Calculated properties

Task: estimate the DFT-r2SCAN result for InPtTb [P-62m].
Answer: wavelength of the reflectance dip 720 nm and reflectivity at the dip wavelength 45 %

Task: estimate the DFT-HSE06 result for CsPHSe3 [C2/m].
Answer: theoretical band gap 2.11 eV

Task: estimate the r2SCAN+rVV10 result for Mn₃PSe₈ [R-3m].
Answer: average QTAIM atomic volume of Mn 10.0 Å³, average QTAIM atomic volume of P 13.1 Å³ and average QTAIM atomic volume of Se 26.8 Å³

Task: estimate the DFT-r2SCAN result for RhIrGe2 [Pmn21].
Answer: average imaginary part of the interband relative permittivity (800–2500 nm) 11

Q: What does r2SCAN+rVV10 give for C₇H₁₀I₂N₂OSe [P-1]?
A: The theoretical smallest valence-to-conduction band separation at the same k-point is 2.32 eV and the theoretical band gap with SOC is 2.15 eV.

Task: estimate the DFT-r2SCAN result for AlZn₂Zr₂ [Cmmm].
Answer: E_form -0.43 eV per atom

Q: What does DFT-r2SCAN give for Zn₂AuPd₂ [P4/mbm]?
A: The E_form is -0.40 eV per atom.

Q: What does DFT-r2SCAN give for IrMn₃Si [P2₁3]?
A: The average net Bader charge per Mn atom is 0.56 e, the average net Bader charge per Ir atom is -2.07 e and the average net Bader charge per Si atom is 0.39 e.

Task: estimate the DFT-HSE06 result for skutterudite Ge₃Ir₂Se₃.
Answer: theoretical band gap 1.40 eV

Q: What does DFT-r2SCAN give for Zn₄MgSc₂Ca [R-3m]?
A: The 3d-projected electron count per Sc site in the occupied bands is 2.3, the Sc 3d-band center vs. E_F (occupied states) is -1.48 eV, the 3d-projected electron count per Zn site in the occupied bands is 10 and the Zn 3d-band center vs. E_F (occupied states) is -7.33 eV.

Task: estimate the DFT-r2SCAN result for RuBi₂Ba₃O₉ [P-3c1].
Answer: largest sphere-integrated spin magnetic moment 1.63 μ_B and energy of the most stable non-altermagnetic spin configuration with respect to the most stable altermagnetic one -7.1 meV per magnetic atom

Task: estimate the DFT-r2SCAN result for Sn₂Rh₇La₃ [R-3m].
Answer: 5d-projected electron count per La site in the occupied bands 2.1, La 5d-band center vs. E_F (occupied states) -2.48 eV, 4f-projected electron count per La site in the occupied bands 0.2, La 4f-band center vs. E_F (occupied states) -1.77 eV, 4d-projected electron count per Rh site in the occupied bands 8.3 and Rh 4d-band center vs. E_F (occupied states) -2.39 eV

Q: What does r2SCAN+rVV10 give for Cs8I3Br5 [R-3m]?
A: The 5p-projected electron count per Cs site in the occupied bands is 6.0, the Cs 5p-band center vs. VBM (occupied states) is -6.69 eV, the 5p-projected electron count per I site in the occupied bands is 5.8, the I 5p-band center vs. VBM (occupied states) is -0.21 eV, the 4p-projected electron count per Br site in the occupied bands is 5.8 and the Br 4p-band center vs. VBM (occupied states) is -0.69 eV.

Task: estimate the r2SCAN+rVV10 result for Np₂PaCs₃Te₆ [C2/m].
Answer: μ_Pa 1.44 μ_B and μ_Np 3.92 μ_B

Q: What does r2SCAN+rVV10 give for MgMoO4 [C2/c]?
A: The in-plane electron effective mass is 2.5 m₀, the m*_DOS (electrons) is 2.7 m₀, the N_C (300 K) is 1.1e+20 cm⁻³, the energy of the next conduction band above the lowest one is 0.36 eV, the hole effective mass m_h* is 1.6 m₀ and the hole mass m_h along the layers is 1.1 m₀.

Q: What does r2SCAN+rVV10 give for CoV2Te6 [C2/m]?
A: The worst-axis ρ_0λ is 88.8 ×10⁻¹⁶ Ω m².

Q: What does DFT-r2SCAN give for Sr2NiPt4Ge3 [P-4m2]?
A: The 3d-projected electron count per Ni site in the occupied bands is 8.8, the Ni 3d-band center vs. E_F (occupied states) is -1.63 eV, the 5d-projected electron count per Pt site in the occupied bands is 9.1, the Pt 5d-band center vs. E_F (occupied states) is -3.71 eV, the 4s-projected electron count per Ge site in the occupied bands is 1.5 and the Ge 4s-band center vs. E_F (occupied states) is -9.16 eV.

Q: What does DFT-r2SCAN give for NbZn13 [C2/m]?
A: The unscreened free-electron (Drude) plasma energy is 3.49 eV, the lowest bare plasma energy over all polarisations is 2.94 eV, the first (lowest) plasmon energy is 13.42 eV, the plasmonic quality factor −ε_1/ε_2 at 633 nm is 0.08, the solar absorptance of an opaque sample is 36 % and the visible light transmittance of a 10 nm film is 14 %.

Task: estimate the DFT-r2SCAN result for V₈Hf₃Sc [Cm].
Answer: average net Bader charge per Sc atom 1.43 e, average net Bader charge per Hf atom 0.93 e and average net Bader charge per V atom -0.53 e

Q: What does DFT-HSE06 give for Rb₂IBr₈ [P-1]?
A: The max abs(m) in I atomic spheres is 0.24 μ_B and the max abs(m) in Br atomic spheres is 0.11 μ_B.

Q: What does DFT-HSE06 give for CoInTeO6 [P312]?
A: The theoretical band gap is 3.40 eV.

Q: What does DFT-r2SCAN give for CaTa6Sn6 [P6/mmm]?
A: The average QTAIM atomic volume of Ca is 13.6 Å³, the average QTAIM atomic volume of Ta is 18.3 Å³ and the average QTAIM atomic volume of Sn is 25.8 Å³.

Task: estimate the r2SCAN + spin-orbit coupling result for Au₂NaRbSe₂ [Amm2].
Answer: spin splitting ΔE_VB 0.00 meV and spin splitting of the conduction band 2 meV

Task: estimate the r2SCAN+rVV10 shifted to the HSE06 gap result for C₁₈H₂₀CuN₆O₈ [P-1].
Answer: long-wavelength index of refraction 1.72, high-frequency relative permittivity 2.95, index of refraction at 589 nm 1.74, long-wavelength birefringence 0.399, double refraction for 589 nm light 0.433 and ν_d 37